Relaxed structures from a DFT study of these cases:
- an As dangling bond (backed by two Ga and one Al) with added OH near the interface of Al2O3 on As-terminated GaAs(001)
- an As dangling bond (backed by two Ga and one Al) near the interface of Al2O3 on As-terminated GaAs(001)

They can include metastable forms and reference structures, such as a clean host or a free molecule. Learned potentials proposed many of the starting structures, and made any amorphous part.

A periodic cell (Al56As56Ga48H4O79), relaxed in r2SCAN:
243
Lattice="11.3358 0 0 0 11.3358 0 -0.0883 -0.3394 31.3893" pbc="T T T"
As 9.875 3.752 0.062
As 3.591 3.582 0.305
As 7.534 7.363 0.305
As 0.872 0.42 0.371
As 1.822 7.21 0.476
As 10.333 10.035 0.571
As 4.848 10.183 0.741
As 6.563 0.627 0.914
Ga 8.615 5.387 1.425
Ga 11.244 2.585 1.632
Ga 5.382 2.733 1.754
Ga 2.801 5.367 1.777
Ga 0.121 8.174 1.925
Ga 5.92 8.242 1.901
Ga 2.767 11.076 1.898
Ga 8.597 10.999 2.081
As 7.1 4.034 2.996
As 9.897 6.745 3.139
As 4.313 6.816 3.144
As 1.366 3.93 3.179
As 4.15 1.222 3.297
As 9.964 1.238 3.28
As 1.48 9.606 3.355
As 7.177 9.603 3.464
Ga 5.722 5.386 4.55
Ga 8.441 2.639 4.577
Ga 11.307 5.35 4.593
Ga 2.762 2.618 4.706
Ga 8.595 8.122 4.732
Ga 2.91 8.15 4.68
Ga 0.022 11.086 4.685
Ga 5.637 11.101 4.678
As 7.086 1.183 6.038
As 4.274 4.013 6.027
As 1.427 6.744 6.03
As 1.412 1.148 6.116
As 9.88 3.982 6.05
As 7.091 6.751 6.077
As 4.26 9.634 6.078
As 9.971 9.623 6.081
Ga 8.502 11.053 7.45
Ga 11.293 2.549 7.483
Ga 5.658 2.577 7.456
Ga 2.842 5.374 7.482
Ga 8.493 5.36 7.51
Ga 0.045 8.186 7.464
Ga 5.683 8.211 7.474
Ga 2.834 11.041 7.505
As 4.266 1.143 8.88
As 9.9 1.118 8.899
As 1.406 3.948 8.884
As 7.068 3.949 8.908
As 4.251 6.807 8.891
As 9.931 6.794 8.876
As 1.424 9.596 8.897
As 7.097 9.63 8.879
Ga 2.827 2.531 10.305
Ga 8.477 2.526 10.321
Ga -0.019 5.359 10.298
Ga 5.665 5.391 10.305
Ga 2.832 8.198 10.331
Ga 8.507 8.196 10.295
Ga -0.022 10.994 10.294
Ga 5.687 11.064 10.297
As 1.407 1.071 11.676
As 4.247 3.98 11.704
As 9.859 3.983 11.718
As 1.404 6.746 11.721
As 7.103 6.777 11.73
As 4.259 9.649 11.694
As 9.887 9.596 11.736
As 7.102 1.104 11.759
Ga 11.263 2.476 13.014
Ga 5.696 2.598 13.106
Ga 11.271 8.116 13.115
Ga 5.695 8.249 13.079
Ga 2.843 11.039 13.14
Ga 2.814 5.342 13.166
Ga 8.458 5.361 13.243
Ga 8.502 11.004 13.215
As 1.369 3.794 14.432
As 9.963 1.113 14.54
As 4.266 1.219 14.483
As 4.303 6.84 14.496
As 1.391 9.522 14.454
As 7.044 9.566 14.617
As 7.044 3.917 14.681
As 9.914 6.756 14.667
Ga 11.231 5.056 15.9
Ga 2.837 8.201 15.911
Ga 0.119 10.995 15.902
Ga 5.665 11.158 15.9
Ga 2.801 2.517 15.993
Ga 5.492 5.333 16.021
Ga 8.537 2.447 16.075
Ga 8.541 8.245 16.125
As 1.919 6.09 16.998
As 3.709 10.213 17.146
As 9.588 10.162 17.146
As 1.858 0.625 17.394
As 3.701 4.371 17.435
As 7.039 1.042 17.538
As 10.138 3.595 17.488
As 7.055 6.692 17.5
H 5.941 2.128 17.706
H 1.434 6.331 18.41
Al 8.692 5.191 18.579
Al 10.026 9.81 19.41
Al 4.23 10.228 19.497
O 9.725 6.085 19.69
Al 6.381 7.363 19.723
O 10.887 8.298 19.955
O 5.049 8.696 20.015
O 5.301 0.254 20.083
O 8.171 4.303 20.132
O 8.39 10.093 20.107
O 2.221 7.457 20.235
O 2.56 10.277 20.164
Al 7.256 0.089 20.283
O 2.712 1.957 20.258
Al 1.464 0.538 20.399
O 5.459 3.212 20.4
O 5.116 6.222 20.448
Al 1.179 9.039 20.391
O 0.05 10.62 20.409
O 8.246 1.563 20.548
Al 4.427 1.758 20.562
O 0.244 1.928 20.595
O 0.338 4.597 20.614
Al 3.928 7.515 20.709
Al 7.228 3.029 20.787
O 2.824 4.651 20.801
Al 1.528 5.878 20.786
O 7.729 7.707 20.796
Al 1.516 3.235 20.933
Al 9.87 4.724 20.916
Al 9.58 7.388 20.919
Al 4.575 4.659 21.117
Al 9.971 1.621 21.273
Al 7.853 9.199 21.862
O 9.679 3.23 22.052
O 9.591 8.869 22.143
O 7.187 10.884 22.107
O 9.719 6.019 22.168
O 1.056 9.018 22.168
O 1.755 0.583 22.272
O 4.38 1.66 22.332
O 3.749 7.673 22.445
Al 10.923 10.085 22.379
O 10.128 0.364 22.488
O 1.3 6.332 22.506
O 6.986 2.855 22.564
O 4.825 4.477 22.835
O 1.458 3.41 22.885
O 4.126 10.205 22.93
Al 3.387 0.352 23.009
Al 2.054 7.869 23.023
O 6.657 8.492 23.163
Al 4.916 8.773 23.271
Al 5.424 2.581 23.424
Al 8.544 3.015 23.391
Al 1.326 1.761 23.56
Al 7.484 0.187 23.74
Al 1.28 5.026 23.706
Al 9.5 5.894 23.893
O 8.613 1.507 24.217
O 11.182 10.281 24.184
O 8.441 4.468 24.323
O 5.986 0.898 24.357
O 8.718 7.359 24.441
Al 10.021 0.361 24.513
O 2.726 1.093 24.486
O 8.627 10.372 24.545
O -0.057 1.748 24.593
Al 4.57 5.021 24.57
O 11.062 5.334 24.643
O 2.744 5.577 24.573
O 2.041 8.435 24.681
Al 6.718 7.627 24.813
O 4.944 3.287 24.938
O 4.907 8.207 24.942
O 6.242 5.896 24.991
Al 9.092 8.85 25.33
Al 0.755 9.473 25.4
Al 7.442 4.833 25.789
Al 3.466 8.958 25.826
O 4.229 10.556 25.948
Al 5.592 0.328 25.992
Al 2.834 0.5 26.17
O 7.55 8.481 26.262
O 10.699 8.706 26.289
Al -0.052 1.927 26.37
Al 2.721 6.006 26.375
O 1.887 10.308 26.393
O 10.27 0.455 26.484
O 4.128 4.999 26.475
Al 10.789 5.1 26.49
O 8.906 5.57 26.546
Al 4.706 3.349 26.715
O 4.436 1.48 26.827
O 1.677 1.817 26.798
O 6.968 0.023 26.929
O 10.563 3.415 26.913
O 1.128 5.574 26.922
O 6.527 3.793 26.955
O 3.16 7.645 26.991
Al 7.686 8.369 27.989
Al 11.09 8.639 28.109
Al 10.289 0.251 28.257
Al 8.776 5.608 28.317
O 3.758 3.118 28.424
Al 1.692 2.308 28.534
O 10.508 5.484 28.47
O 7.392 6.702 28.493
Al 6.921 0.091 28.647
O 9.379 8.568 28.626
Al 4.428 1.363 28.732
O 11.147 1.721 28.688
Al 6.794 3.533 28.725
O 1.019 7.583 28.668
O 0.17 10.3 28.662
Al 2.923 7.666 28.803
Al 10.501 3.487 28.922
O 8.479 3.967 28.855
Al 0.998 5.689 28.876
O 5.121 -0.27 28.993
O 6.223 1.894 28.99
O 1.012 3.837 29.034
O 8.775 -0.038 29.126
O 2.639 0.865 29.064
O 2.869 5.844 29.069
O 7.074 9.495 29.225
O 4.815 7.752 29.318
O 2.931 9.417 29.346
O 5.657 4.827 29.408
Al 1.731 10.712 29.546
Al 3.887 4.465 29.623
Al 4.732 9.516 29.736
Al 6.086 6.544 29.755
Al 8.767 9.669 29.983
O 0.595 5.9 30.7
H 6.853 0.436 30.845
H 0.07 5.174 31.13

A periodic cell (Al56As56Ga48H4O79), relaxed in HSE06:
243
Lattice="11.3358 0 0 0 11.3358 0 -0.0883 -0.3394 31.3893" pbc="T T T"
As 9.857 3.744 0.046
As 3.587 3.583 0.294
As 7.556 7.401 0.293
As 0.867 0.422 0.368
As 1.821 7.211 0.452
As 10.342 10.055 0.565
As 4.857 10.197 0.739
As 6.56 0.629 0.91
Ga 8.625 5.406 1.405
Ga 11.25 2.604 1.618
Ga 5.387 2.747 1.742
Ga 2.811 5.377 1.764
Ga 0.123 8.182 1.907
Ga 5.929 8.251 1.892
Ga 2.77 11.085 1.889
Ga 8.6 11.01 2.074
As 7.108 4.049 2.979
As 4.32 6.826 3.132
As 9.9 6.755 3.128
As 1.373 3.941 3.167
As 4.156 1.232 3.283
As 9.973 1.251 3.268
As 1.483 9.613 3.342
As 7.181 9.615 3.457
Ga 5.729 5.394 4.539
Ga 8.445 2.651 4.565
Ga 11.312 5.359 4.585
Ga 2.766 2.626 4.698
Ga 8.6 8.131 4.725
Ga 2.916 8.159 4.67
Ga 0.026 11.095 4.674
Ga 5.639 11.112 4.67
As 7.091 1.194 6.029
As 4.279 4.023 6.019
As 9.885 3.991 6.043
As 1.432 6.753 6.022
As 1.417 1.155 6.109
As 7.096 6.759 6.071
As 4.264 9.643 6.072
As 9.975 9.634 6.075
Ga 8.506 11.064 7.445
Ga 5.662 2.586 7.451
Ga 11.297 2.558 7.478
Ga 2.847 5.383 7.478
Ga 8.498 5.369 7.507
Ga 0.051 8.196 7.46
Ga 5.688 8.22 7.47
Ga 2.839 11.05 7.502
As 9.905 1.127 8.898
As 4.271 1.152 8.878
As 1.411 3.956 8.882
As 7.073 3.957 8.907
As 4.256 6.816 8.89
As 9.938 6.803 8.873
As 1.429 9.605 8.897
As 7.101 9.64 8.877
Ga 2.832 2.54 10.306
Ga 8.482 2.535 10.324
Ga -0.013 5.367 10.3
Ga 5.67 5.399 10.306
Ga 2.836 8.206 10.333
Ga 8.513 8.205 10.295
Ga -0.018 11.003 10.296
Ga 5.691 11.073 10.298
As 1.413 1.08 11.681
As 4.252 3.988 11.708
As 9.864 3.993 11.723
As 1.41 6.754 11.727
As 7.112 6.784 11.732
As 9.891 9.606 11.74
As 4.262 9.66 11.698
As 7.108 1.11 11.765
Ga 11.267 2.485 13.02
Ga 5.702 2.605 13.113
Ga 11.275 8.124 13.119
Ga 5.705 8.259 13.077
Ga 2.847 11.049 13.149
Ga 2.821 5.35 13.174
Ga 8.508 11.012 13.226
Ga 8.463 5.369 13.252
As 1.374 3.803 14.442
As 4.271 1.226 14.495
As 4.316 6.848 14.496
As 1.394 9.53 14.462
As 9.969 1.12 14.552
As 7.05 9.572 14.627
As 7.052 3.92 14.692
As 9.917 6.767 14.678
Ga 5.67 -0.173 15.912
Ga 11.233 5.066 15.908
Ga 2.845 8.204 15.905
Ga 0.12 10.997 15.918
Ga 2.804 2.525 16.002
Ga 5.502 5.341 16.023
Ga 8.544 2.45 16.093
Ga 8.546 8.255 16.14
As 1.937 6.096 16.986
As 3.701 10.226 17.146
As 9.563 10.198 17.155
As 1.87 0.623 17.404
As 3.701 4.39 17.432
As 10.151 3.6 17.503
As 7.064 6.69 17.51
As 7.04 1.046 17.556
H 5.943 2.132 17.726
H 1.481 6.377 18.397
Al 8.7 5.191 18.589
Al 10.019 9.815 19.418
Al 4.222 10.226 19.499
O 9.726 6.086 19.704
Al 6.373 7.361 19.73
O 10.878 8.304 19.953
O 5.034 8.688 20.007
O 5.295 0.251 20.088
O 8.178 4.3 20.138
O 8.384 10.093 20.113
O 2.551 10.266 20.166
Al 7.257 0.093 20.284
O 2.712 1.954 20.27
O 2.211 7.446 20.25
Al 1.467 0.534 20.412
O 5.462 3.209 20.412
Al 1.169 9.035 20.399
O 0.048 10.618 20.421
O 5.108 6.221 20.46
O 8.25 1.563 20.556
Al 4.428 1.755 20.573
O 0.247 1.924 20.607
O 0.342 4.595 20.628
Al 3.92 7.513 20.713
Al 7.235 3.029 20.793
O 2.825 4.642 20.816
Al 1.533 5.868 20.812
O 7.721 7.711 20.8
Al 1.516 3.229 20.949
Al 9.872 4.727 20.925
Al 9.572 7.391 20.925
Al 4.576 4.654 21.128
Al 9.973 1.622 21.282
Al 7.851 9.204 21.86
O 9.678 3.23 22.055
O 9.585 8.869 22.14
O 7.189 10.886 22.107
O 9.718 6.021 22.176
O 1.046 9.011 22.172
O 1.762 0.583 22.28
O 4.384 1.661 22.341
O 3.749 7.681 22.447
Al 10.918 10.082 22.377
O 10.131 0.362 22.492
O 1.306 6.329 22.523
O 6.989 2.857 22.566
O 4.827 4.469 22.845
O 1.455 3.407 22.896
O 4.12 10.206 22.941
Al 3.393 0.356 23.019
Al 2.057 7.872 23.024
O 6.656 8.498 23.167
Al 4.916 8.779 23.277
Al 5.428 2.587 23.425
Al 8.544 3.016 23.392
Al 1.328 1.758 23.563
Al 7.488 0.19 23.738
Al 1.283 5.022 23.719
Al 9.502 5.892 23.9
O 8.618 1.508 24.213
O 11.176 10.274 24.183
O 8.44 4.468 24.323
O 5.992 0.896 24.356
O 8.724 7.36 24.443
Al 10.022 0.358 24.508
O 2.725 1.099 24.49
O 8.63 10.377 24.544
O -0.055 1.739 24.594
Al 4.575 5.016 24.578
O 11.063 5.327 24.648
O 2.748 5.567 24.581
O 2.041 8.435 24.68
Al 6.721 7.634 24.813
O 4.97 3.29 24.944
O 4.911 8.215 24.946
O 6.246 5.904 24.99
Al 9.098 8.854 25.325
Al 0.756 9.472 25.395
Al 7.442 4.839 25.786
Al 3.462 8.963 25.823
O 4.226 10.561 25.946
Al 5.588 0.33 25.988
Al 2.836 0.498 26.17
O 7.561 8.483 26.259
O 10.703 8.711 26.288
Al -0.053 1.92 26.366
Al 2.728 6.003 26.381
O 1.894 10.301 26.383
O 10.271 0.456 26.488
O 4.136 4.998 26.468
Al 10.794 5.09 26.493
O 8.914 5.561 26.541
Al 4.723 3.352 26.72
O 4.434 1.481 26.82
O 1.669 1.8 26.807
O 6.96 0.021 26.924
O 10.573 3.407 26.918
O 1.133 5.568 26.919
O 6.535 3.806 26.959
O 3.163 7.646 26.987
Al 7.701 8.373 27.984
Al 11.097 8.644 28.105
Al 10.29 0.249 28.258
Al 8.779 5.602 28.307
O 3.811 3.127 28.417
Al 1.655 2.282 28.542
O 10.511 5.477 28.46
O 7.406 6.708 28.487
Al 6.922 0.091 28.638
O 9.389 8.575 28.624
Al 4.437 1.372 28.722
O 11.143 1.718 28.701
Al 6.794 3.538 28.727
O 1.022 7.582 28.658
O 0.178 10.303 28.66
Al 2.925 7.667 28.799
Al 10.505 3.494 28.921
O 8.478 3.971 28.855
Al 1.007 5.684 28.861
O 5.124 -0.263 28.995
O 6.237 1.893 28.982
O 1.018 3.83 29.028
O 8.776 -0.039 29.12
O 2.644 0.873 29.068
O 2.876 5.843 29.053
O 7.081 9.498 29.213
O 4.817 7.759 29.319
O 2.933 9.419 29.345
O 5.673 4.842 29.422
Al 1.737 10.715 29.546
Al 3.902 4.47 29.614
Al 4.732 9.521 29.734
Al 6.099 6.56 29.751
Al 8.767 9.671 29.979
O 0.609 5.894 30.686
H 6.849 0.446 30.843
H 0.081 5.175 31.109
